Relaxed structures from a DFT study of Sc on Si's site at the Si core of the 30° Shockley partial in SiC (F-43m)

They can include metastable forms and reference structures, such as a clean host or a free molecule. Learned potentials proposed many of the starting structures, and made any amorphous part.

The defect in the dipole's cell (C288ScSi287, net moment 1 μB), relaxed in r2SCAN:
576
Lattice="16.4965 -15.1155 0.7512 15.6266 15.1155 -0.6638 0 0 12.3218" pbc="T T T"
C 9.607 7.229 -0.274
Si 20.339 5.348 -0.164
C 20.321 7.226 -0.171
Si 11.402 7.858 -0.189
Si 22.091 7.859 -0.225
C 11.419 9.757 -0.172
C 16.852 2.197 -0.053
Si 13.271 2.826 -0.091
Si 18.614 2.831 -0.076
C 13.223 4.711 -0.142
C 18.571 4.714 -0.122
Si 15.003 5.338 -0.121
C 14.987 7.223 -0.134
Si 16.766 7.851 -0.129
C 16.771 9.737 -0.106
Si 13.222 10.368 -0.116
Si 18.548 10.363 -0.124
C 13.274 12.249 -0.054
C 18.57 12.248 -0.074
Si 11.667 0.301 0.042
Si 16.932 0.312 0.033
Si 15.074 12.904 -0.028
C 9.975 -0.362 0.115
Si 9.987 -2.251 0.229
Si 20.629 -2.195 0.181
C 22.507 -5.348 0.317
C 24.283 -2.803 0.327
Si 8.252 -4.814 0.367
Si 24.297 -4.705 0.384
C 8.273 -2.994 0.36
C 6.463 -5.392 0.454
Si 4.707 -2.233 0.547
Si 26.094 -2.206 0.576
C 26.096 -0.363 0.653
C 4.741 -0.337 0.657
Si 3.054 0.319 0.74
C 31.725 -0.318 0.815
Si 29.968 0.311 0.889
C 3.241 2.211 0.911
Si 5.061 2.82 0.973
C 5.1 4.713 1.058
Si 26.548 2.914 1.162
C 26.541 4.785 1.165
Si 6.905 5.318 1.189
Si 8.709 7.873 1.24
C 7.371 -0.502 1.259
C 8.787 2.145 1.317
C 24.764 2.334 1.272
C 10.525 4.702 1.328
Si 22.995 5.386 1.292
C 22.984 7.253 1.298
Si 24.724 0.506 1.394
Si 10.566 2.81 1.384
Si 21.265 2.85 1.407
C 15.903 4.71 1.427
C 21.234 4.73 1.369
Si 12.313 5.335 1.38
Si 17.676 5.34 1.418
C 12.304 7.226 1.362
C 17.657 7.223 1.407
Si 14.093 7.852 1.403
Si 19.431 7.851 1.38
C 14.106 9.74 1.428
C 19.43 9.731 1.398
Si 15.891 10.372 1.444
C 23.097 -0.307 1.543
C 14.18 2.195 1.473
C 19.512 2.205 1.469
Si 15.95 2.826 1.475
C 15.934 12.262 1.504
Si 17.721 12.896 1.494
C 12.524 -0.324 1.62
C 17.84 -0.318 1.585
Si 9.002 0.269 1.571
Si 14.278 0.31 1.584
Si 19.592 0.32 1.556
C 14.412 -12.9 1.695
Si 16.19 -12.271 1.67
C 16.236 -10.378 1.731
Si 18.02 -9.755 1.742
Si 16.218 -4.718 1.739
C 16.17 -2.833 1.689
Si 12.608 -2.209 1.707
Si 17.938 -2.204 1.685
Si 12.696 -9.731 1.784
C 12.691 -7.85 1.798
C 18.032 -7.863 1.765
Si 14.466 -7.228 1.767
Si 19.818 -7.241 1.8
C 14.445 -5.344 1.753
C 19.806 -5.348 1.782
Si 10.886 -4.733 1.817
Si 21.592 -4.719 1.829
C 10.854 -2.851 1.781
C 21.551 -2.825 1.767
Si 7.359 -2.303 1.841
Si 23.332 -2.182 1.795
C 23.415 -7.887 1.919
Si 9.135 -7.245 1.898
C 9.123 -5.377 1.91
C 25.216 -5.328 1.962
Si 5.575 -4.763 2.009
C 5.591 -2.892 2.036
Si 27.021 -4.699 2.104
Si 5.801 0.274 2.113
C 27.047 -2.769 2.171
Si 28.926 -2.209 2.252
C 2.2 -0.325 2.275
Si 0.453 0.315 2.321
C 29.218 -0.387 2.395
Sc 27.225 0.236 2.46
C 5.992 2.154 2.504
C 27.399 2.368 2.683
Si 25.664 5.391 2.738
Si 7.817 2.744 2.78
Si 23.882 2.937 2.832
C 7.814 4.664 2.766
C 23.879 4.789 2.819
Si 9.607 5.32 2.84
C 9.608 7.228 2.807
C 22.152 2.229 2.948
C 13.219 4.707 2.938
Si 20.34 5.351 2.916
C 14.987 7.222 2.946
C 20.323 7.231 2.909
Si 11.401 7.859 2.885
Si 22.094 7.868 2.854
C 11.417 9.759 2.902
C 11.483 2.184 2.967
C 16.854 2.197 3.027
Si 13.265 2.82 2.992
Si 18.615 2.833 3.003
C 18.573 4.715 2.958
Si 15.002 5.336 2.959
Si 16.768 7.853 2.951
C 16.778 9.74 2.973
Si 13.218 10.368 2.972
Si 18.558 10.368 2.956
C 13.264 12.248 3.047
C 18.602 12.259 3.005
C 15.189 -0.32 3.129
C 20.472 -0.312 3.122
Si 11.584 0.303 3.134
Si 16.94 0.312 3.112
Si 22.195 0.345 3.056
Si 15.059 12.903 3.061
C 17.067 -12.903 3.199
Si 18.86 -12.275 3.211
C 13.509 -2.839 3.246
Si 15.269 -2.205 3.217
C 9.791 -0.342 3.216
Si 13.535 -12.244 3.263
C 13.587 -10.35 3.306
C 18.908 -10.383 3.283
Si 20.702 -9.765 3.338
Si 15.355 -9.737 3.281
C 15.36 -7.85 3.303
Si 17.137 -7.231 3.302
C 11.784 -5.355 3.342
C 17.119 -5.343 3.289
Si 13.55 -4.722 3.294
Si 18.898 -4.72 3.305
C 18.849 -2.832 3.251
Si 9.943 -2.218 3.314
Si 20.62 -2.198 3.267
C 10.029 -7.861 3.412
C 20.719 -7.868 3.355
Si 11.802 -7.232 3.351
Si 22.513 -7.245 3.431
C 22.513 -5.338 3.399
C 24.304 -2.772 3.414
C 6.455 -5.374 3.534
Si 8.217 -4.734 3.453
Si 24.307 -4.692 3.467
C 8.179 -2.817 3.452
Si 4.769 -2.243 3.622
C 4.954 -0.35 3.714
Si 26.132 -2.209 3.76
Si 3.153 0.303 3.805
C 31.686 -0.319 3.942
Si 29.932 0.315 3.965
C 3.266 2.199 3.986
Si 5.075 2.809 4.047
Si 24.724 0.52 4.138
C 5.106 4.708 4.131
C 26.222 -0.409 4.245
Si 26.549 2.926 4.224
C 26.538 4.794 4.272
Si 6.907 5.317 4.266
Si 8.707 7.87 4.32
C 8.752 2.127 4.417
C 24.772 2.336 4.353
C 10.518 4.692 4.41
C 21.232 4.731 4.45
Si 22.992 5.39 4.377
C 12.301 7.223 4.44
C 22.982 7.256 4.376
Si 10.552 2.796 4.472
Si 21.259 2.852 4.493
C 15.904 4.71 4.507
Si 12.31 5.33 4.46
Si 17.676 5.339 4.498
C 17.657 7.222 4.488
Si 14.093 7.848 4.483
Si 19.431 7.849 4.461
C 14.108 9.735 4.508
C 19.428 9.728 4.482
Si 15.894 10.369 4.523
C 23.136 -0.273 4.606
Si 14.282 0.309 4.646
Si 19.578 0.32 4.647
C 14.182 2.195 4.551
C 19.507 2.205 4.551
Si 15.951 2.825 4.554
C 15.94 12.258 4.579
Si 17.726 12.896 4.566
C 12.532 -0.327 4.668
C 17.831 -0.319 4.671
C 14.408 -12.899 4.775
Si 16.187 -12.269 4.752
C 16.234 -10.376 4.812
Si 18.018 -9.751 4.823
C 18.032 -7.859 4.846
Si 14.465 -7.228 4.848
C 14.444 -5.344 4.837
Si 16.217 -4.719 4.821
C 10.855 -2.857 4.836
C 16.168 -2.833 4.773
C 21.562 -2.812 4.847
Si 12.608 -2.212 4.774
Si 17.934 -2.204 4.769
Si 8.93 0.262 4.823
Si 12.694 -9.728 4.862
C 12.69 -7.848 4.883
Si 19.819 -7.237 4.882
C 19.81 -5.343 4.863
Si 10.887 -4.736 4.884
Si 21.598 -4.709 4.911
Si 23.348 -2.151 4.879
C 23.415 -7.888 4.997
Si 9.135 -7.246 4.961
C 9.124 -5.381 4.956
C 25.217 -5.335 5.044
Si 5.573 -4.769 5.101
C 5.578 -2.902 5.149
Si 7.337 -2.296 5.102
Si 27.027 -4.737 5.195
C 27.066 -2.854 5.279
Si 28.876 -2.216 5.338
C 2.217 -0.324 5.323
Si 0.467 0.317 5.382
Si 5.724 0.29 5.367
C 28.99 -0.314 5.493
Si 27.232 0.347 5.625
C 5.959 2.178 5.603
C 7.343 -0.49 5.682
C 27.371 2.238 5.741
C 7.808 4.672 5.848
Si 25.653 5.402 5.822
Si 7.798 2.759 5.871
Si 23.883 2.917 5.911
C 23.877 4.784 5.898
Si 9.605 5.321 5.922
C 9.608 7.227 5.887
Si 22.091 7.859 5.935
C 11.5 2.185 6.045
C 22.152 2.229 6.027
C 13.223 4.71 6.018
C 18.571 4.714 6.04
Si 15.003 5.336 6.04
Si 20.339 5.349 5.999
C 14.987 7.221 6.027
C 20.321 7.226 5.99
Si 11.406 7.849 5.97
Si 16.767 7.85 6.032
C 11.426 9.74 5.989
Si 13.221 10.369 6.048
Si 18.549 10.362 6.037
Si 22.229 0.348 6.126
C 16.851 2.197 6.109
Si 13.272 2.825 6.07
Si 18.613 2.831 6.087
C 16.772 9.735 6.055
C 18.572 12.246 6.088
C 13.27 12.262 6.115
Si 15.07 12.898 6.135
C 15.172 -0.319 6.213
C 20.487 -0.305 6.193
Si 11.668 0.301 6.202
Si 16.931 0.311 6.196
C 17.072 -12.902 6.275
Si 13.531 -12.267 6.333
Si 18.865 -12.275 6.286
C 13.498 -2.834 6.328
C 18.851 -2.831 6.33
Si 15.262 -2.204 6.299
Si 20.623 -2.191 6.345
C 9.976 -0.362 6.276
C 13.567 -10.375 6.385
C 18.91 -10.383 6.358
Si 20.705 -9.768 6.415
Si 15.347 -9.749 6.361
C 15.354 -7.86 6.383
C 20.722 -7.868 6.434
Si 11.796 -7.227 6.433
Si 17.135 -7.235 6.383
C 11.775 -5.347 6.424
C 17.119 -5.346 6.369
Si 13.545 -4.719 6.376
Si 18.899 -4.72 6.385
Si 9.988 -2.251 6.39
C 10.018 -7.842 6.498
Si 22.516 -7.243 6.51
C 22.518 -5.333 6.478
Si 8.252 -4.814 6.528
Si 24.314 -4.683 6.546
C 8.274 -2.994 6.521
C 24.319 -2.757 6.491
C 6.463 -5.393 6.614
Si 4.708 -2.234 6.708
Si 26.154 -2.168 6.801
C 4.742 -0.338 6.82
Si 3.056 0.318 6.903
C 31.686 -0.321 6.995
Si 29.93 0.318 7.041
C 26.313 -0.279 7.14
C 3.243 2.211 7.074
Si 5.061 2.82 7.135
C 5.1 4.714 7.219
Si 26.525 2.902 7.305
C 26.542 4.772 7.337
C 7.372 -0.502 7.419
C 24.752 2.35 7.425
Si 6.905 5.318 7.35
Si 8.708 7.871 7.4
C 8.787 2.145 7.478
Si 10.566 2.809 7.545
C 10.526 4.7 7.489
C 21.233 4.73 7.532
Si 12.314 5.332 7.541
Si 22.992 5.391 7.456
C 12.306 7.221 7.523
C 22.982 7.257 7.46
Si 19.432 7.851 7.541
C 14.18 2.195 7.635
C 19.512 2.205 7.633
Si 15.95 2.825 7.637
Si 21.266 2.849 7.574
C 15.903 4.709 7.589
Si 17.676 5.34 7.58
C 17.658 7.222 7.568
Si 14.093 7.85 7.564
C 14.107 9.74 7.588
C 19.431 9.73 7.559
Si 15.893 10.369 7.605
C 17.839 -0.318 7.75
C 23.087 -0.309 7.658
Si 9.003 0.269 7.732
Si 14.278 0.31 7.746
Si 19.591 0.32 7.722
C 15.935 12.259 7.664
Si 17.723 12.894 7.654
Si 16.189 -12.272 7.829
Si 17.936 -2.204 7.847
C 12.524 -0.324 7.782
Si 24.731 0.529 7.76
C 14.404 -12.902 7.851
C 16.232 -10.381 7.891
Si 18.018 -9.755 7.903
Si 12.691 -9.735 7.941
C 18.031 -7.864 7.926
Si 14.464 -7.231 7.927
C 14.444 -5.346 7.914
C 19.808 -5.347 7.942
Si 16.217 -4.72 7.9
C 10.854 -2.851 7.943
C 16.169 -2.834 7.85
C 21.553 -2.823 7.925
Si 12.608 -2.209 7.868
Si 23.332 -2.161 7.946
C 12.689 -7.855 7.959
Si 19.818 -7.24 7.961
Si 10.886 -4.732 7.979
Si 21.595 -4.714 7.99
Si 7.36 -2.303 8.001
C 23.415 -7.886 8.079
Si 9.134 -7.242 8.063
C 9.122 -5.375 8.073
C 25.219 -5.332 8.122
Si 5.576 -4.764 8.169
C 5.592 -2.893 8.197
Si 27.027 -4.73 8.264
C 27.068 -2.839 8.332
Si 5.804 0.273 8.274
Si 28.887 -2.217 8.413
C 2.194 -0.326 8.433
Si 0.445 0.315 8.48
C 29.042 -0.322 8.563
Si 27.314 0.33 8.649
C 5.993 2.154 8.664
C 27.383 2.23 8.811
Si 7.818 2.744 8.941
C 7.814 4.663 8.927
Si 25.662 5.388 8.899
Si 23.892 2.946 8.996
C 23.876 4.798 8.983
Si 9.607 5.319 9.001
C 9.608 7.225 8.967
Si 11.404 7.851 9.048
Si 22.093 7.869 9.016
C 11.483 2.184 9.128
C 22.164 2.224 9.111
C 13.219 4.707 9.1
C 18.573 4.716 9.12
Si 15.002 5.336 9.12
Si 20.34 5.351 9.079
C 14.988 7.222 9.107
C 20.323 7.231 9.071
Si 16.769 7.852 9.112
C 11.421 9.743 9.065
C 16.778 9.739 9.134
Si 13.217 10.369 9.129
Si 18.559 10.367 9.116
Si 22.225 0.331 9.212
C 16.855 2.198 9.189
Si 13.265 2.82 9.153
Si 18.616 2.832 9.167
C 13.26 12.261 9.198
C 18.604 12.258 9.164
Si 15.06 12.897 9.219
C 15.19 -0.32 9.292
C 20.486 -0.311 9.286
Si 11.584 0.303 9.295
Si 16.942 0.312 9.275
C 17.063 -12.904 9.359
Si 13.535 -12.264 9.413
Si 18.859 -12.276 9.371
C 18.906 -10.384 9.444
Si 15.348 -9.749 9.441
C 17.118 -5.347 9.449
C 13.509 -2.84 9.407
C 18.85 -2.833 9.411
Si 15.269 -2.206 9.379
Si 20.624 -2.197 9.426
C 9.791 -0.342 9.377
C 13.568 -10.374 9.465
Si 20.702 -9.764 9.499
C 15.353 -7.86 9.463
C 20.72 -7.866 9.515
Si 11.801 -7.234 9.512
Si 17.134 -7.235 9.463
C 11.784 -5.356 9.503
Si 13.55 -4.723 9.455
Si 18.898 -4.721 9.465
Si 9.943 -2.218 9.475
C 10.03 -7.863 9.574
Si 22.515 -7.242 9.591
C 22.519 -5.332 9.558
Si 8.216 -4.732 9.615
Si 24.316 -4.682 9.624
C 8.179 -2.815 9.614
C 24.327 -2.751 9.566
C 6.455 -5.373 9.696
Si 4.77 -2.243 9.782
Si 26.183 -2.189 9.866
C 4.956 -0.35 9.872
Si 3.156 0.303 9.961
C 31.665 -0.323 10.083
Si 29.917 0.316 10.139
Si 24.783 0.518 10.135
C 3.266 2.198 10.145
C 26.434 -0.32 10.153
Si 5.076 2.809 10.206
C 5.105 4.707 10.291
Si 26.545 2.902 10.392
C 26.551 4.772 10.416
Si 6.906 5.316 10.426
C 24.786 2.336 10.513
Si 22.992 5.391 10.539
C 22.982 7.257 10.54
Si 8.706 7.868 10.479
C 8.752 2.127 10.577
Si 10.552 2.796 10.633
C 10.518 4.693 10.572
C 21.233 4.729 10.611
Si 12.31 5.331 10.623
C 12.301 7.224 10.605
C 17.657 7.222 10.649
Si 14.092 7.849 10.643
Si 19.43 7.85 10.622
C 19.428 9.728 10.644
C 14.182 2.195 10.713
C 19.513 2.205 10.713
Si 15.951 2.826 10.715
Si 21.267 2.848 10.651
C 15.903 4.71 10.669
Si 17.676 5.34 10.659
C 14.107 9.736 10.665
Si 15.894 10.369 10.683
C 15.94 12.257 10.737
Si 17.727 12.896 10.724
C 12.531 -0.327 10.829
C 17.838 -0.318 10.834
C 23.198 -0.28 10.772
Si 14.281 0.31 10.807
Si 19.59 0.32 10.807
C 14.399 -12.903 10.933
Si 16.185 -12.27 10.911
C 16.169 -2.834 10.933
Si 12.608 -2.212 10.935
Si 17.937 -2.204 10.929
C 16.229 -10.379 10.972
Si 18.016 -9.752 10.984
Si 12.696 -9.734 11.025
C 12.691 -7.853 11.042
C 18.03 -7.861 11.006
Si 14.465 -7.23 11.009
Si 19.818 -7.238 11.042
C 14.444 -5.346 10.997
C 19.81 -5.344 11.022
Si 10.887 -4.736 11.045
Si 16.217 -4.72 10.982
C 10.855 -2.857 10.997
C 21.565 -2.814 11.003
Si 23.354 -2.155 11.033
Si 8.93 0.262 10.984
Si 9.134 -7.245 11.12
C 9.123 -5.38 11.116
Si 21.598 -4.711 11.069
C 23.414 -7.89 11.157
C 25.213 -5.338 11.202
Si 5.572 -4.768 11.263
Si 27.022 -4.737 11.344
C 5.578 -2.901 11.31
Si 7.337 -2.295 11.263
C 27.055 -2.855 11.412
Si 28.876 -2.216 11.504
C 2.22 -0.324 11.472
Si 0.472 0.318 11.529
Si 5.724 0.291 11.527
C 29.013 -0.321 11.669
Si 27.254 0.328 11.71
C 7.343 -0.489 11.843
C 5.959 2.178 11.763
C 27.383 2.223 11.904
Si 7.798 2.759 12.032
C 7.808 4.672 12.009
Si 25.658 5.398 11.974
Si 23.9 2.911 12.059
C 23.882 4.778 12.058
Si 9.605 5.322 12.083
C 11.5 2.186 12.206
C 22.164 2.227 12.188
Si 22.253 0.347 12.274
C 17.071 -12.901 12.431
Si 18.864 -12.276 12.445
C 15.173 -0.319 12.373
C 20.507 -0.307 12.355
Si 13.537 -12.27 12.503
C 13.569 -10.377 12.548
C 18.909 -10.385 12.518
Si 15.348 -9.75 12.525
C 15.355 -7.86 12.544
Si 17.135 -7.235 12.544
C 17.119 -5.346 12.53
Si 13.545 -4.719 12.536
Si 18.899 -4.72 12.545
C 13.499 -2.835 12.488
C 18.854 -2.831 12.49
Si 15.262 -2.204 12.459
Si 20.703 -9.77 12.575
C 20.718 -7.873 12.595
Si 11.797 -7.228 12.593
C 11.775 -5.348 12.584
C 10.021 -7.846 12.651
Si 22.51 -7.251 12.671
